First-principles data

r2SCAN + SOC predicts that CuCo5 (space group Amm2, orthorhombic) has an orbital moments (spins along b, Cu) of 0.003 μB and an orbital moments (spins along c, Cu) of 0.003 μB.
HSE06 gives Sc3Pt4Ba8O18 (space group Pm-3m, cubic) a calculated gap of one spin of 1.72 eV.
r2SCAN shifted to the HSE06 gap predicts that RhNaF5 (space group C2/c, monoclinic) has a refractive index at long wavelengths of 1.66, an electronic permittivity of 2.77, a refractive index at 589 nm of 1.73, a birefringence at long wavelengths of 0.061, a birefringence at 589 nm of 0.063 and an onset of direct absorption at 1 per μm of 2.53 eV.
r2SCAN+U shifted to the HSE06 gap gives chromium arsenate (space group Imma, orthorhombic) an onset of direct absorption at 1 per μm of 4.70 eV, a calculated onset above band gap of 0.22 eV, an onset of direct absorption at 10 per μm of 5.84 eV, a direct absorption at 589 nm of 0.00 per μm and an efficiency of an ideal solar cell 0.5 μm thick by direct absorption of 0.0 %.
r2SCAN+rVV10 gives GdTlSiS4 (space group P21, monoclinic) a net magnetic moment of 0.00 μB/atom.
r2SCAN predicts that the 151Eu nuclear gamma resonance (NGR) spectrum of GaPtEu (space group Pnma, orthorhombic) has an isomer shift against EuF3 (Eu) of -5.6 mm/s, a quadrupole coupling (Eu) of 7.11 mm/s, a field gradient Vzz (Eu) of 5.66 ×10²¹ V/m² and a field gradient's asymmetry (Eu) of 0.17.
r2SCAN predicts that AlGaMgGe (space group Pm, monoclinic) has a field gradient Vzz (Mg) of -0.68 ×10²¹ V/m², a field gradient's asymmetry (Mg) of 0.39, a quadrupole coupling size (Mg) of 3.26 MHz, a highest NQR line (Mg) of 0.951 MHz, a field gradient Vzz (Ga) of -7.27 ×10²¹ V/m² and a field gradient's asymmetry (Ga) of 0.42.
r2SCAN predicts that Ga2Cu4Sc3 (space group C2/m, monoclinic) has a plasma frequency of 4.20 eV, a rms Fermi velocity of 4.78 ×10⁵ m/s, a resistivity times mean free path of 14.0 ×10⁻¹⁶ Ω m², a lowest plasma frequency of 3.45 eV, a highest plasma frequency of 4.59 eV and a resistivity times mean free path along best axis of 11.7 ×10⁻¹⁶ Ω m².